Computed values

4H-silicon carbide, H(C), 4H phase, k site of the C sublattice, net charge +1, off-center relaxation of H, no phonon scattering by free electrons or holes, mean over directions by PBEsol (partly with r2SCAN force constants) + T-matrix and Boltzmann transport (remark: the same calculation in r2SCAN missed its lab check on dopants that give free carriers; the defect's scattering is probably a little low; from a small supercell, whose images affect the defect strongly; rough, as an atom is too loosely held to be harmonic) => defect concentration nd that lowers κL by 10% at 300 K 1.3e+18 per cm³, defect concentration nd that lowers κL by 50% at 300 K 2.5e+19 per cm³
zinc-blende boron phosphide, Sb(B), charge-neutral by r2SCAN + T-matrix and Boltzmann transport (remark: this method missed its lab check; rough, as its electronic state depends on the k-points) => defect concentration nd that lowers κL by 10% at 300 K 1.9e+18 per cm³, defect concentration nd that lowers κL by 50% at 300 K 2.8e+19 per cm³